r2SCAN predicts that Al4 C1 O4 (Cmc21) (uniaxial strain ε = +1.5% along [001]) (remark: without LO-TO splitting) has a highest optical phonon frequency at Γ of 915 cm-1.
rVV10 predicts that Ni1 O2 (P63mc) (remark: doubtful: it relaxed to a cell whose proportions differ from the given one's by over 8%; without LO-TO splitting) has a highest optical phonon frequency at Γ of 629 cm-1.
r2SCAN gives C5 Sn3 Ti2 (P3m1) (remark: without LO-TO splitting) a highest optical phonon frequency at Γ of 726 cm-1.
HISS predicts that Be2 Nb1 (P6/mmm) (remark: without LO-TO splitting) has a highest optical phonon frequency at Γ of 728 cm-1.
GFN1-xTB (tight binding) gives ordered Sn0.4Si0.2Ge0.4 (R3m) (remark: without LO-TO splitting) a highest optical phonon frequency at Γ of 354 cm-1.
PET-OMat-S (machine-learned potential) predicts that BaPt2As (I-42d) (remark: without LO-TO splitting) has a highest optical phonon frequency at Γ of 305 cm-1.
LDA predicts that In2SnS (I-42d) (-1.5% biaxial strain in the (001) plane) (remark: without LO-TO splitting) has a highest optical phonon frequency at Γ of 242 cm-1.
r2SCAN predicts that Cd1 Pd5 (Cmmm) (remark: without LO-TO splitting) has a highest optical phonon frequency at Γ of 202 cm-1.